Calculated properties

At the HSE06 level, a N–Ti defect pair (N_i–Ti_Hf) in m-hafnium oxide (total magnetic moment 0 μB for q = +1 and 1 μB for q = 0, metastable configuration at q = 0) (remark: one charge is never the lowest (negative U); such barriers missed their lab check, and real ones can be far lower) shows a height of the crossing point above the initial-state minimum in the configuration coordinate diagram, electron capture at q = +1 of 0.38 eV and a ΔEb for e⁻ capture (Marcus), initial charge state +1 of 0.37 eV.